1. gaseous CH3CH2NH2, N2 bath gas at 100 Pa, reactant at 10 Pa: unimolecular rate theory on ωB97M-V//PBE0-D3(BJ) (remark: this method missed its lab check on main-group rates) lg(k/s⁻¹) at 100 °C, total for one-step unimolecular decomposition -26.2, lg(k/s⁻¹) at 200 °C, total for one-step unimolecular decomposition -17.8, lg(k/s⁻¹) at 300 °C, total for one-step unimolecular decomposition -12.2, lg(k/s⁻¹) at 400 °C, total for one-step unimolecular decomposition -8.0, temperature needed for one-step unimolecular decomposition at a total rate of 0.01 s⁻¹ 625 °C